Computed values

## Cu2HfP2 (P-3m1)
DFT-HSE06 results
remark: without LO-TO splitting
highest phonon wavenumber at q = 0 (without LO–TO splitting): 351 cm⁻¹

## barium indate (Ba$_2$In$_2$O$_5$) (C2/m)
DFT-r2SCAN results
remark: without LO-TO splitting
highest phonon wavenumber at q = 0 (without LO–TO splitting): 586 cm⁻¹

## GaInLi$_2$S$_4$ (I$\bar{4}$)
MACE-MPA-0 (machine-learned potential) results
remark: without LO-TO splitting
highest phonon wavenumber at q = 0 (without LO–TO splitting): 369 cm⁻¹

## Cu$_4$PtTi (F$\bar{4}$3m), +1.5% shear strain between [110] and [001]
PET-OMat-S (machine-learned potential) results
remark: without LO-TO splitting
highest phonon wavenumber at q = 0 (without LO–TO splitting): 376 cm⁻¹

## MoNb$_2$O$_8$ (Cmm2)
DFT-PBEsol results
remark: without LO-TO splitting
highest phonon wavenumber at q = 0 (without LO–TO splitting): 936 cm⁻¹

## Al$_5$In$_2$Sb$_7$ (I$\bar{4}$m2)
DFT-PBEsol results
remark: without LO-TO splitting
highest phonon wavenumber at q = 0 (without LO–TO splitting): 325 cm⁻¹

## AlAs$_5$GaIn$_3$ (R3m)
DFT-PBEsol results
remark: without LO-TO splitting
highest phonon wavenumber at q = 0 (without LO–TO splitting): 354 cm⁻¹

## BaILuO$_6$ (P312), +1% biaxial strain in the (0001) plane
DFT-r2SCAN results
remark: without LO-TO splitting
highest phonon wavenumber at q = 0 (without LO–TO splitting): 684 cm⁻¹